Computed values

compound & symmetry & system & functional & remark & result \\
\hline
4H-silicon carbide & - & vacancy on the carbon sublattice adjacent to the hydrogen interstitial (V$_{\mathrm{C}}$–H$_{\mathrm{i}}$), h configuration on the C sublattice, M(q = +3) = 0 μ_B, M(q = +2) = 1 μ_B, with the q = +3 state metastable & DD-r2SCAN & one charge is never the lowest (negative U); other motions may carry the capture; one vibration describes it poorly; such barriers missed their lab check, and real ones can be far lower & Marcus capture barrier (electron capture at charge +3) 1.17 eV \\
diamond cubic silicon & Fd$\bar{3}$m & substitutional antimony impurity adjacent to a substitutional antimony impurity (Sb$_{\mathrm{Si}}$–Sb$_{\mathrm{Si}}$), M$_{tot}$ = 0 μ_B at q = +2, M$_{tot}$ = 1 μ_B at q = +1 & r²SCAN & the pair isn't bound at some charges; depends on the cell's size; such barriers missed their lab check, and real ones can be far lower & Marcus capture barrier (electron capture at charge +2) 1.26 eV \\
beta-gallium oxide & - & gold-on-gallium substitution (Au$_{\mathrm{Ga}}$), Ga site type: 6 × O at mean 2.00 Å, spin polarization 0 μB at q = +2 and 1 μB at q = +1 & DD-r2SCAN & such barriers missed their lab check, and real ones can be far lower & Marcus capture barrier (electron capture at charge +2) 0.93 eV \\